Computed values

| crystal | symmetry | method | remark | ΔE$_{mix}$ vs. Fm-3m AgBr and Fm-3m NaBr [meV atom⁻¹] |
|---|---|---|---|---|
| Na$_3$AgBr$_4$ | Pm-3m | r2SCAN+D3(BJ) | - | 3.603 |
| NaAgBr2 | P4/mmm | AM05 | doubtful: it includes the strain energy of another functional's geometry | 4.171 |